First-principles data

[PBEsol] Y2PdAl6 (P-3m1): bulk modulus = 91 GPa
[PBEsol] Fe2GaC (C2/m) (remark: not the ground state; doubtful: it relaxed to a cell whose proportions differ from the given one's by over 8%): bulk modulus = 200 GPa
[MACE-MPA-0 (machine-learned potential)] Na2HgSiTe4 (I-42m): bulk modulus = 22 GPa
[PBEsol] ordered Mg0.5Zn0.5Se (Pmma): bulk modulus = 54 GPa
[PET-OMAD-S (machine-learned potential)] ScPdAu4 (C2/m): bulk modulus = 157 GPa
[PBEsol] ScBi2InO6 (R3): bulk modulus = 106 GPa
[PBEsol] RbAgF5 (C2/m): bulk modulus = 19 GPa
[PBEsol] NaSrP (R-3m): bulk modulus = 34 GPa
[PET-OMat-S (machine-learned potential)] Zr2PdN (R-3m): bulk modulus = 153 GPa
[PBEsol] Ag3AlGa2O6 (C2/m): bulk modulus = 161 GPa
[PET-MAD-S 1.6 (machine-learned potential)] TlGaPAs (R3m): bulk modulus = 60 GPa
[PET-OMat-S (machine-learned potential)] ordered Sn0.25Ge0.5Si0.25Se2 (P-4): bulk modulus = 14 GPa
[PET-OMat-S+D3(BJ) (machine-learned potential)] CaZnGeS4 (I-4): bulk modulus = 40 GPa
[PBEsol] LiAgCaPbBr6 (R3): bulk modulus = 27 GPa
[MACE-MPA-0 (machine-learned potential)] Sr2Al3Zn (R-3m): bulk modulus = 42 GPa
[PBEsol] Mo5CuAl2 (P-4m2): bulk modulus = 213 GPa
[PBEsol] BaNbNO2 (P4mm): bulk modulus = 121 GPa
[PBEsol] Mg6NPAs2 (Fm-3m): bulk modulus = 71 GPa
[rVV10] Li2TiCl6 (R-3): bulk modulus = 21 GPa
[PBEsol] LaCu2Ga3 (P6/mmm): bulk modulus = 99 GPa
[PET-MAD-S 1.6 (machine-learned potential)] Ba5CaSr3Mg3 (Cmm2): bulk modulus = 11 GPa
[Stillinger-Weber (force field)] Hg4SSe2Te (R3m): bulk modulus = 51 GPa
[PET-OMAD-S (machine-learned potential)] MgMoIr2 (P4/mmm): bulk modulus = 205 GPa
[PBEsol] SrMgZnAl2 (I-4m2): bulk modulus = 48 GPa